{"compound": "clean (110) facet of Mo", "system": "reaction InMe3 → InMe2* + Me* (InMe3 = trimethylindium) at a full inhibitor layer of butanethiol (bound by BuSH → C4H9S* + ½ H2; 5.9 per nm²), less one molecule per cell,, cell footprint 1.54 nm², gas pressure set to 10 Pa", "method": "transition-state theory on rev-vdW-DF2//r2SCAN+rVV10", "remark": "not checked against measurements; from a constrained structure, not a true saddle; the inhibitors move aside, over an unknown barrier; the top may be a constrained point on the way into the layer; with estimated vibrations", "E_a(from adsorbed state, 250 °C) in the Arrhenius rate law [eV]": 0.69, "log10 of the rate constant from the adsorbed state in s⁻¹ at 250 °C": 4.5, "log10 of the reactive sticking coefficient at 250 °C": -9.2}
{"compound": "the gas-phase oxidative addition MoCp(CO)(NO) + CH4 → MoH(CH3)Cp(CO)(NO)", "method": "transition-state theory with Eckart tunneling on ωB97M-V//ωB97X-D3(BJ) (ωB97X-V for some structures)", "remark": "this method missed its lab check on rates; may be far slower at low pressure", "log10 of the per-collision reaction probability at 100 °C in the high-pressure limit": -4.4, "log10 of the per-collision reaction probability at 200 °C in the high-pressure limit": -4.4, "log10 of the per-collision reaction probability at 300 °C in the high-pressure limit": -4.3, "log10 of the per-collision reaction probability at 400 °C in the high-pressure limit": -4.2}
{"compound": "germanium-I", "system": "Ni_i, most stable geometry for each charge state", "method": "r²SCAN", "defect relaxation volume for q = 0 [Å^3]": 7.6, "rate of change of formation energy with (001) in-plane biaxial tensile strain at charge 0 [meV/%]": -44, "strain derivative of the defect formation energy for uniaxial stress along [110] (tensile strain positive), charge state 0, minimum over defect orientations [meV/%]": -32, "highest slope of formation energy vs. tensile strain among defect orientations, uniaxial stress along [110], charge 0 [meV/%]": -12}
{"compound": "gas-phase ligand-exchange reaction VOCl3 + BH3 → VH(O)Cl2 + BH2Cl", "method": "ωB97X-D3(BJ)", "V–Cl interatomic distance for the bond that reacts in the first reactant [Å]": 2.12, "MBO(V–Cl) for the reacting bond in the first reactant": 1.12, "V partial charge in the first reactant (Hirshfeld scheme) [e]": 0.45, "B–H bond length (reacting bond, second reactant) [Å]": 1.20, "Mayer bond order (MBO) of the reactive B–H bond in the second reactant": 0.98, "boron partial charge in reactant 2 (Hirshfeld scheme) [e]": 0.18}
{"compound": "gaseous WBr3⁺", "system": "triplet, cation of: tungsten tribromide", "method": "ωB97X-D3(BJ)", "remark": "a ground state's spin is unsure", "Hirshfeld atomic charge of W [e]": 0.59, "lowest Br Hirshfeld atomic charge [e]": 0.10, "maximum Hirshfeld partial charge among the Br atoms [e]": 0.16, "Hirshfeld N_α − N_β for the W atom": 1.81, "lowest Hirshfeld spin population on a single Br atom": 0.02, "maximum Hirshfeld net spin (α − β) at any one bromine centre": 0.15}
{"compound": "clean α-Al2O3(1-102) slab", "system": "surface Al atom (bonded to 6 O; 1.7 Å below the surface's top heavy atom; one of 10 alike)", "method": "r2SCAN ΔSCF on r2SCAN+rVV10 geometries", "Al 2p3/2 binding energy shift relative to the substrate peak [eV]": 0.20, "initial-state contribution to the substrate-referenced aluminum 2p3/2 binding-energy shift [eV]": 0.11, "final-state contribution to the Al 2p3/2 core-level shift relative to the substrate peak [eV]": 0.09}
{"compound": "Pd adatom on free-standing O-doped 1H-WSe2 monolayer (one upper-face Se replaced by O)", "system": "adsorbed from above", "method": "r2SCAN+rVV10", "remark": "this method missed its lab check", "signed height from the midplane of the layer, positive above [Å]": 2.85}
{"compound": "reaction Ru(dmbd)(CO)3* → Ru(CH3C(CH)C(CH2)CH3)(CO)3* + H* on Ru/Si-terminated CsCl-type RuSi(110) precovered with 1.2 dmbd per nm²", "system": "1.7 nm² cell, dmbd: 2,3-dimethylbutadiene", "method": "RPBE//rev-vdW-DF2", "remark": "the reactant is unbound in this method, so this means little", "activation barrier relative to the adsorbed reactant [eV]": 1.75}